Simulation summary

BEEF-vdW gives MnPt14Pd (P4/mmm) an average DOS within approximately ±0.4 eV of the Fermi level of 1.327 states/eV per atom, a spin polarisation in the vicinity of the Fermi level of 7.01 % and a largest atomic spin magnetic moment of 3.760 μB.